{"compound": "cubic NaLiMn₄S₈", "space_group": "F-43m", "system": "pressurized to 15 GPa", "method": "DFT (PBEsol)", "net moment [μB/atom]": 0.71}
{"compound": "rhombohedral NiClI", "space_group": "R3m", "system": "pressurized to 4 GPa", "method": "B3LYP", "net moment [μB/atom]": 0.67}